Calculations on LiNi2Au9 (space group P-3m1) (fixed LiPd2Au9 cell) with DFT (PBEsol) (remark: without LO-TO splitting) yield a highest Γ-point phonon frequency of 290 cm-1.

Calculations on Ta2CoRu5 (space group I4/mmm) (pressurized to 6 GPa) with OFR2 yield a V/N of 13.7 Å^3/atom.

With r2SCAN+SOC, we obtain for Mo5NbRh2 (space group P-4m2) (on the lattice of Ta5NbRh2) a DOS within ~0.2 eV of E_F of 1.269 states/eV per atom.

With SCAN+rVV10, we obtain for HfPd5 (space group Cmmm) a DOS within ~0.2 eV of E_F of 0.414 states/eV per atom.

With rVV10, we obtain for MoTiSe2Te2 (space group P2/m) (fixed HfTiSe2Te2 cell) a DOS within ~0.2 eV of E_F of 0.566 states/eV per atom, a spin polarization near the Fermi level of 48.78 % and a max. atomic spin moment m_s of 1.595 Bohr magnetons.

With r2SCAN meta-GGA, we obtain for Be3Hg2ZnSe6 (space group P3m1) (remark: without LO-TO splitting) a highest Γ-point phonon frequency of 557 cm-1.

Calculations on Ag2ZnSiO4 (space group Pc) (+1% uniaxial strain along [001]) with HSE06 hybrid DFT yield a calculated minimum vertical band gap of 2.312 eV, an E_strain of 0.309 meV per atom and a uniaxial tensile stress (negative in compression) of 0.750 GPa.

With PET-MAD-S 1.6 (machine-learned potential), we obtain for Zn4S2SeTe (space group I-42m) a frequency of the lowest Γ-point optical mode (negative values denote imaginary frequencies) of 79.72 cm-1, an average lattice thermal conductivity at 300 K of 14.14 W m-1 K-1, a basal-plane (⊥ c) lattice thermal conductivity at T = 300 K of 14.81 W m-1 K-1, a lattice contribution to the c-axis thermal conductivity at 300 K of 12.79 W m-1 K-1 and a mean κ_lat of the monoisotopic crystal at T = 300 K of 14.78 W m-1 K-1.

With r2SCAN+D4, we obtain for BSe (space group R-3m) a calculated band-gap energy of 2.10 eV.

With DFT (PBEsol), we obtain for CdRh2Sn (space group Fm-3m) a formation enthalpy of -0.37 eV/atom.

Calculations on cubic perovskite BaFeO3 (ε_biax = -1.2% in the (111) plane) with r2SCAN meta-GGA yield a calculated band-gap energy of 0.00 eV.

With SCAN, we obtain for NaBaSb (space group P4/nmm) a calculated band-gap energy of 0.76 eV.

With DFT (PBEsol), we obtain for YFe2P2 (space group I4/mmm) a DOS within ~0.2 eV of E_F of 0.444 states/eV per atom, a VRH shear modulus G of 125.1 GPa, a Young's modulus E in the Hill approximation of 301.4 GPa, an elastic constant C11 of 366.9 GPa, an elastic constant C12 of 116.9 GPa and an elastic constant C13 of 95.23 GPa.

Calculations on MgYNO (space group P4/mmm) with DFT (PBEsol) yield an electron effective mass m* of 0.24 m_0.

Calculations on TiZr5C3 (space group R3) with DFT (PBEsol) (remark: without LO-TO splitting) yield a highest Γ-point phonon frequency of 590 cm-1.

With TM, we obtain for HfIr2Si2 (space group I4/mmm) a formation enthalpy of -0.92 eV/atom.

With r2SCAN meta-GGA, we obtain for Tl2VF6 (space group Fm-3m) (-0.8% uniaxial strain along [111]) (remark: doubtful: the cells may be in different spin or electronic states, so their differences needn't come from the stated change) a DOS within ~0.2 eV of E_F of 0.592 states/eV per atom, a max. atomic spin moment m_s of 0.872 Bohr magnetons and an E_strain of -8.357 meV per atom.

Calculations on SrBeSbH (space group P3m1) with DFT (PBEsol) (remark: without LO-TO splitting) yield a highest Γ-point phonon frequency of 1463 cm-1.

With SevenNet-l3i5 (machine-learned potential), we obtain for Pt5ZnAl2 (space group Cmmm) a frequency of the lowest Γ-point optical mode (negative values denote imaginary frequencies) of 34.04 cm-1.

Calculations on Mg2Ta2O7 (space group C2/m) with SCAN+rVV10 yield a harmonic mean of the directional hole effective masses of 1.523 m_0.

With HSEsol, we obtain for Sn4Se5Te3 (space group P3m1) a calculated band-gap energy of 0.00 eV.

Calculations on SrMg (space group Pm-3m) with HSE06 hybrid DFT yield a V/N of 37.5 Å^3/atom.

With optB88-vdW, we obtain for Au2ZnSiS4 (space group Pmn21) (ε_biax = -3.6% in the (001) plane) a calculated band-gap energy of 1.22 eV.

Calculations on Co4HfNbSi4 (space group Cmmm) (uniaxially strained by +1.6% along [100]) with rSCAN yield a DOS within ~0.2 eV of E_F of 0.452 states/eV per atom.